## ZnInAlS₄ in I4̄, No. 82
HSE06 results
calculated E_gap: 3.3 eV

## Sr₂MnSbO₆ in I4/m, No. 87
HSE06 results
calculated E_gap: 2.0 eV

## Zn₂TeS in Cm, No. 8
HSE06 results
calculated E_gap: 2.1 eV
experiment: ZnS0.5Te0.5 (alloy): band gap 2.36 eV

## Sr₂Mg₃H₁₀ in C2/m, No. 12
r2SCAN results
calculated E_gap: 3.4 eV

## Be₂Si₂AsP₃ in C2, No. 5
r2SCAN results
calculated E_gap: 1.3 eV

## In₅SnSb₃Te in C222₁, No. 20
HSE06 results
calculated E_gap: 0.4 eV

## SnGeS₄ in P2/m, No. 10
HSE06 results
calculated E_gap: 1.6 eV

## Ba2Sc2O5 in Pbam
DD-r²SCANH with spin-orbit coupling results
calculated E_gap: 5.1 eV

## AgMg₂InSe₄ in Cm, No. 8
an optimally tuned hybrid with spin-orbit coupling results
calculated E_gap: 1.7 eV

## O3-NaScO2 in R-3m
r2SCAN results
calculated E_gap: 4.6 eV

## Ta₂CrB₆ in P6/mmm, No. 191
r2SCAN results
calculated E_gap: 0.0 eV

## LiTaSiO₅ in P2₁/c, No. 14
r2SCAN results
calculated E_gap: 4.4 eV